First-principles data

| Compound | Space group | Method | Absorption of a small sphere in water (400 to 700 nm) [μm²/μm³] | Absorption of a small sphere in water (700 to 1350 nm) [μm²/μm³] |
|---|---|---|---|---|
| Sc4BiSb2Se | P2/m | r2SCAN | 13 | 6.2 |
| Sc4Ir3Pd | P4/mmm | r2SCAN | 23 | 4.8 |
| Hf2Zr3TaN6 | C2/m | r2SCAN | 50 | 0.91 |
| VMo2B2 | Cmmm | r2SCAN | 11 | 4.4 |
| La3Cu4In2 | C2/m | r2SCAN | 23 | 5.3 |
| Ca3AgGe3 | Cmcm | r2SCAN | 15 | 5.0 |
| Mg3ZrPt4 | Pmma | r2SCAN | 16 | 4.4 |
| BaSrAgGe | F-43m | r2SCAN | 17 | 7.3 |
| Nb4GaSnC2 | P-6m2 | r2SCAN | 13 | 6.2 |
| Ti8IrPd3 | P4/mmm | r2SCAN | 14 | 3.9 |
| La4Y3 | I4/mmm | r2SCAN | 17 | 4.4 |
| Ca5InAl5 | P-6m2 | r2SCAN | 19 | 5.9 |
| Cu8Au2Ge | C2/m | r2SCAN | 21 | 3.3 |
| SrPd2GeSi | I4mm | r2SCAN | 30 | 7.3 |
| HoNi4P2 | P42/mnm | r2SCAN | 21 | 6.4 |
| In2Sn3Bi2 | Pnnm | r2SCAN+rVV10 | 6.2 | 1.4 |
| Ca3Mg2In3 | Immm | r2SCAN | 16 | 5.0 |
| ZrAgZnSn | Pmmm | r2SCAN | 14 | 6.3 |
| BaRuAsF | P4/nmm | r2SCAN | 16 | 3.2 |
| NiCu6 | R-3m | r2SCAN | 22 | 3.5 |
| LaAlBi2 | P6/mmm | r2SCAN+rVV10 | 14 | 4.8 |
| V2Au3 | P4/nmm | r2SCAN | 11 | 5.1 |
| ZrPd6Au | P4/mmm | r2SCAN | 10 | 5.3 |
| ScAg3 | Pm-3n | r2SCAN | 18 | 2.3 |
| ZrCoPtZn | F-43m | r2SCAN | 12 | 5.8 |
| SrIrGa6 | P4/mmm | r2SCAN | 18 | 4.8 |
| TaCrB4 | P6/mmm | r2SCAN | 14 | 3.8 |
| SrMnIrSi2 | I-4m2 | r2SCAN | 16 | 6.8 |
| SrCaInAl | F-43m | r2SCAN | 23 | 7.1 |
| Ag5Te3 | I4/mcm | r2SCAN+rVV10 | 9.5 | 4.9 |
| Ca2PtAg | P21/m | r2SCAN | 25 | 8.2 |
| Mg3Au4Ga7 | C2/m | r2SCAN | 8.8 | 2.5 |